Computed values

hydrolytic Si–N scission by liquid H2O in a Si(NHSiH₃)(OH)₂-NHSiH₃ cluster representing silicon nitride (3 additional explicit water molecules, pure water, associative mechanism) was studied in ωB97M-V/C-PCM//B3LYP-D4 (remark: this method missed its lab check; ωB97M-V's Si-N barriers are far below those from measured etch rates), where its largest free energy barrier at 25 °C measured from the reactants or any preceding minimum equals 98.6 kJ/mol and its lg(k/s⁻¹) per bond from Eyring theory in pure H2O at 25 °C equals -4.5.